Q: What does DD-PBE0 on HSE06 geometries give for a vacancy–Hf defect pair ($\mathrm{V_{Ga}}$–$\mathrm{Hf_{Ga}}$) in monoclinic gallium oxide (charge 0, spin 1, on the Ga site with 4 O at a mean 1.84 Å and the Ga site with 4 O at a mean 1.84 Å, about C2h symmetry, nucleus: Ga with 6 O at 1.92 to 2.08 Å, 1.98 Å from the atom with the most spin, mean of 4 alike) (remark: the isotropic part lacks core polarization)?
A: The isotropic hf interaction constant a of ⁶⁹Ga is -41.3 MHz and the Ga-69 dipolar hyperfine constant A$_{dip}$ (A∥ = A$_{iso}$ + 2A_dip) is -0.31 MHz.

Task: estimate the r²SCAN result for a Mo-on-Si substitution ($\mathrm{Mo_{Si}}$) in TiSi$_{2}$ (titanium disilicide) [Cmcm] (energetically preferred site among the inequivalent ones) (remark: not checked against measurements).
Answer: solution energy of Mo relative to bulk Mo and bulk Si 1.30 eV

Q: What does r2SCAN+rVV10 give for a shorted metal-ferroelectric-metal structure of Pca2_1 Hf$_{0.5}$Zr$_{0.5}$O$_{2}$(001) with Ti-terminated TiN(111) as top and bottom electrodes (8 cation planes thick, ordered alloy, rock-salt TiN strained to fit the film, abrupt single-domain model, polarization counted from cubic fluorite, with Ta in place of all the outermost cations and 1/2 O added for each outermost cation at its top interface, polarized away from the top interface, planes counted from the interface that the polarization points away from) (remark: not checked against measurements; the film became distorted at an interface)?
A: The mean cation Bader charge q$_{Bader}$ in cation plane 7 is 2.54 e and the mean cation Bader charge q$_{Bader}$ in cation plane 8 is 1.97 e.

Q: What does r²SCAN give for a Cu-on-La substitution ($\mathrm{Cu_{La}}$) in A-type lanthanum oxide (charge 0, atom: O with 1 Cu at 1.90 Å and 5 La at 2.67 to 3.25 Å, 1.9 Å from the defect)?
A: The ground-state Bader charge of O is -1.22 e and the O Bader charge variation ΔQ with respect to the perfect lattice is 0.22 e.

Task: estimate the r2SCAN+rVV10 result for the reaction Ga(C2H5)3(g) → Ga(C2H5)2* + C2H5* (dissociative adsorption; Ga(C2H5)2 goes to the P atom and C2H5 to the Ga atom) at two bonded surface atoms (bare Ga and bare P) on pristine GaP(110) (computational cell spanning 1.25 nm^2) (remark: its k-points omit Γ, so the gap may be too wide).
Answer: top of the slab's occupied states referenced to vacuum before the step -5.79 eV and E$_{LUMO}$ − E$_{vac}$ of the slab before reaction -3.92 eV

Q: What does LC-ωPBE-D3(BJ)/SMD//B3LYP-D4 with no outer waters give for the aqueous conversion of [Ru(C2H7NO)2(H2O)2]²⁺ (octahedral, singlet, ligand bound by 2 alcohol OH and 2 amine N, protonated at coordinated alcohol O ×2) to [Ru(C2H7NO)2(H2O)3]²⁺ (octahedral, singlet, ligand bound by 1 alcohol OH and 2 amine N, protonated at alcohol O and coordinated alcohol O) (balanced by liquid water; ligand, in any protonation state: ethanolamine) (remark: not checked against measurements)?
A: The change in standard Gibbs free energy at 25 °C is 18.2 kJ mol⁻¹.

Task: estimate the optB88-vdW//rev-vdW-DF2 result for the reaction SiH2I2* → SiH2I* + I* on Si-terminated Mo3Si(110) precovered with 8.9 Cl per nm² (1.35 nm² cell) (remark: the same calculation in rev-vdW-DF2 missed its lab check on clean surfaces' barriers; it may split as it lands; the layer rearranges into a higher form than its reference, and a lower one may exist).
Answer: reaction barrier measured from the adsorbed reactant 3.23 eV

Task: estimate the RPBE on rescaled r2SCAN geometries result for one phosphorus atom captured by a single vacancy in W (tungsten) [Pm$\bar{3}$n] (ground-state W vacancy site, 10 W around P, vacancy formation counted, P delivered from PH$_{3}$ with H$_{2}$ by-product) (remark: not checked against measurements).
Answer: dissolution energy neglecting zero-point vibrations 1.09 eV and ZPE-corrected solution energy (ZPE from r2SCAN) 0.90 eV

Q: What does r2SCAN+rVV10//rev-vdW-DF2 give for the reaction Pt(CH3)2(CO)2* → Pt(CH3)2(CO)* + CO* on Si-terminated PtSi(011) (axes b < a < c) precovered with 5.7 Cl per nm² (periodic surface cell of 1.58 square nanometres) (remark: the same calculation in rev-vdW-DF2 missed its lab check on clean surfaces' barriers; the surface itself rearranges)?
A: The reaction barrier measured from the adsorbed reactant is 1.28 eV.

Task: estimate the HSE06 result for a Hf–Al defect pair ($\mathrm{Hf_{Zr}}$–$\mathrm{Al_{Zr}}$) in m-zirconia (charge 0, spin 1/2, about C1 symmetry, nucleus: O with 1 Al at 1.85 Å and 2 Zr at 2.04 to 2.16 Å, 2.68 Å from the atom with the most spin) (remark: a lower, rearranged state exists).
Answer: atomic p spin population ρ$_{p}$ (PAW sphere) 0.026 electrons

Q: What does LAK with a full core hole on r2SCAN geometries give for an O atom (of a hydroxyl; neighbours Ga at 1.88 Å (which has 4 O), Zn at 1.98 Å (4 O); H at 1.037 Å; 1.04 Å from the defect) at interstitial H (charge +1; as a hydroxyl; nearest metals Ga at 2.3 Å, Zn at 2.4 Å, Ga at 2.4 Å, Ga at 2.6 Å and Zn at 2.7 Å) in amorphous ternary oxide containing gallium and zinc in a mole ratio of 1 to 2 (convolved with a 1 eV broadening function, energies calibrated on the observed peak of ZnO) (remark: not checked against measurements; a learned potential made the glass)?
A: The O K-edge absorption intensity at the top of peak 1 of 3 (as a cross section) is 0.99 Mb, the absolute height of the 2nd of 3 peaks in the oxygen K-edge absorption spectrum is 1.32 Mb and the peak absorption cross section σ$_{peak}$ at the oxygen K edge (3rd peak out of 3) is 0.39 Mb.

Task: estimate the r2SCAN+rVV10 result for Mg_5 cluster on low-cristobalite SiO$_{2}$(101) with 4.9 single silanol groups per square nanometre (most favorable lying-down configuration) (remark: may include a change of the surface itself).
Answer: smallest Mg-Mg separation within the cluster 3.02 angstrom, nearest-neighbour distance to surface O 2.14 angstrom, cluster charge by Bader (QTAIM) partitioning 0.55 e, cluster-projected net spin moment, Hirshfeld scheme 0.1 μ_B and adhesion energy relative to the free cluster frozen in its supported geometry (positive = bound) 1.36 eV

Q: What does PBEsol ΔSCF on r2SCAN+rVV10 geometries give for a C atom (in a molecule with no bond to the surface; bonded to 3 H and C; one of 6 alike) of intact adsorbed SiH2(NHtBu)2 on β-Si$_{3}$N$_{4}$(0001) termination carrying 6.0 NH$_{2}$ + 6.0 NH per nm² (0.67 nm⁻² coverage) (remark: not checked against measurements)?
A: The core-level C 1s binding-energy shift (relative to C bonded to 3 H and C in gaseous SiH2(NHtBu)2) is -1.21 eV.

Q: What does r2SCAN+rVV10 give for the reaction Si-O + NH3 → Si-NH2 + H-O of one molecule with one Si-O bond in CaMgSi$_{2}$O$_{6}$ (amorphous) (product end of the path, representative 1.68 Å Si–O bond, Si with 4 O, departing O with 2 Si and 1 Ca at 89° and 124° to the bond) (remark: a learned potential made the glass; other bonds change too)?
A: The net atomic charge on the attacked Si (Bader) is 3.18 e, the Bader effective charge of the departing O atom is -1.47 e, the net Bader charge on the reacting molecule's N is -1.67 e and the q$_{Bader}$(transferred H) is 0.62 e.

Task: estimate the LAK ΔSCF on r2SCAN geometries result for a Si atom (bonded to 3 O at 1.65 to 1.67 Å and 1 N at 1.65 Å; bonded to the added N; 5.4 Å into the amorphous SiO2 from the electrode's outer plane) at N on O's site (4.4 Å into the amorphous SiO2 from the electrode's outer plane) in a stack of a-SiO$_{2}$ between two Ru(0001) contacts (1.1 extra O/nm²) (remark: atoms' shifts narrowly missed their lab check; one small model of the interface; the shift's zero is unsure by a few tenths of an eV; the frozen core made Si's shifts 12% too large in test molecules).
Answer: Si 2p XPS peak shift toward higher binding energy relative to the mean line of defect-free a-SiO$_{2}$ at 3–5.5 Å from the metal -2.48 eV

Q: What does r²SCAN give for a Zn atom (bonded to 4 O; 2.56 Å from the defect) at interstitial H (charge -1; as a hydroxyl; nearest metals Zn at 2.6 Å, Zn at 2.6 Å, In at 2.6 Å, In at 2.6 Å and Ga at 2.7 Å) in In-Ga-Zn oxide (amorphous, 5:1:3 metal atomic ratio) (remark: not checked against measurements; a learned potential made the glass; metals trap two of the electrons, and in HSE06 such forms are almost never as stable as charge +1; includes a lasting rearrangement of the glass; without the cell's charged background, about 0.2 eV higher per unit of positive charge; with the core hole its sign may differ)?
A: The Zn 1s XPS binding energy shift (initial-state approximation) referenced to the mean of all Zn sites in the defect-free film is 0.35 eV and the initial-state Zn 1s core-level binding energy shift relative to the same atom in the defect-free structure is 0.20 eV.

Task: estimate the ωB97M-V//ωB97X-D3(BJ) result for HfCl$_{3}$(NiPr$_{2}$)⁺ → HfCl$_{3}$ + NiPr$_{2}$⁺ (rearranged), gas phase (remark: not checked against measurements).
Answer: dissociation energy D_0 0.69 eV

Q: What does r²SCAN give for an O atom (bonded to 2 In and 2 Zn; 2.90 Å from the defect) at interstitial H (charge -1; as a hydroxyl; nearest metals Zn at 2.2 Å, In at 2.4 Å, In at 2.5 Å, In at 2.7 Å and In at 3.1 Å) in amorphous In-Zn oxide (In:Zn = 5:1) (remark: such values missed their lab check; a learned potential made the glass; the structure isn't a minimum in HSE06; it may ionize in a larger cell; metals trap two of the electrons, and in HSE06 such forms are almost never as stable as charge +1; includes a lasting rearrangement of the glass; the sign means little, as η is near 1)?
A: The ¹⁷O quadrupolar coupling constant C_Q is -3.36 MHz and the EFG asymmetry parameter η is 0.93.

Task: estimate the r²SCAN result for a Ga vacancy near the interface of HfO2 on GaN(0001) (4.2 Å into the GaN from interface 2, the N face, (000-1), of GaN against HfO2, at a site bonded to 4 N) (remark: one site in one model; a metastable level in HSE06; the defect moves or rebonds away from this site; the same calculation in HSE06 missed its lab check).
Answer: defect transition level (+2/+1) above E$_{V}$ of GaN 0.67 eV and defect transition level (+1/0) above E$_{V}$ of GaN 0.12 eV

Q: What does r²SCAN give for B in an interstitial position ($\mathrm{B_{i}}$) in Ru$_{2}$Al$_{3}$ [I4/mmm] (ground-state configuration, B adjacent to 2 Al and 4 Ru) (remark: rough, from a coarse k-mesh)?
A: The defect relaxation volume is 9.8 Å³.

Q: What does HSE06 give for B on Si's site in Si2N2O [Cmc21] (net spin 1 μB at charge 0 and 0 μB at charge -1) (remark: such barriers missed their lab check, and real ones can be far lower)?
A: The Marcus barrier for hole capture in charge state -1 is 0.01 eV.

Q: What does r2SCAN+rVV10 give for the reaction Si-N + HBr → Si-Br + H-N of one molecule with one Si-N bond in SiBCN glass (H atomic fraction 8%, model stoichiometry Si$_{28}$B$_{24}$N$_{54}$C$_{8}$H$_{10}$) (at one 1.76 Å bond picked for a low transition state, with the attacked Si bonded to 4 N, and the leaving N to 1 H and 2 Si at angles of 123° and 123° to the bond, before the molecule comes) (remark: the glass is a bond-switching model)?
A: The net atomic charge on the attacked Si (Bader) is 3.05 e and the Bader effective charge of the departing N atom is -1.98 e.

Q: What does HSE06 give for substitutional Au ($\mathrm{Au_{C}}$) in C (carbon) [Fd$\bar{3}$m] (charge +2, spin 1/2, about C3v symmetry, nucleus: C with 4 C at 1.52 to 1.54 Å, 5.46 Å from the atom with the most spin, mean of 3 alike)?
A: The ¹³C hyperfine tensor eigenvalue with the smallest absolute value is 6.63 MHz, the A(¹³C) principal value (second largest in magnitude) is 6.78 MHz, the largest-magnitude principal value of the ¹³C hyperfine tensor is 10.7 MHz and the core-polarization contribution to the ¹³C isotropic hyperfine coupling constant is -1.16 MHz.

Task: estimate the r2SCAN with semicore states result for an In atom (bonded to 5 O at 2.05 to 2.31 Å) in amorphous ternary oxide containing indium and gallium in a mole ratio of 2 to 1 (sample 3, generated by quenching, no defect introduced) (remark: such values missed their lab check, which had only other elements; a learned potential made the glass).
Answer: ¹¹⁵In quadrupolar coupling constant C_Q 134 MHz